Q: What does HSE06 give for orthorhombic Ba2 Ca1 O10 Si2 Sr3 (Cmmm, no. 65)?
A: The density is 5.03 g/cm³ and the energy above competing phases is 40 meV/atom.